DFT results

r2SCAN predicts that an O atom (bonded to 2 Ga and 2 Zn; 3.79 Å from the defect) at an O vacancy (charge +2; the missing O was bonded to 1 Ga and 2 Zn; nearest metals Ga at 2.0 Å, Ga at 3.0 Å, Zn at 3.0 Å, Zn at 3.0 Å and Ga at 3.1 Å) in melt-quenched amorphous InGaZnO$_4$ (quench rate 270 K/ps) (remark: such values missed their lab check; a learned potential made the glass; includes a lasting rearrangement of the glass) has a ¹⁷O quadrupolar coupling constant C_Q of -2.99 MHz and a quadrupolar asymmetry of 0.42.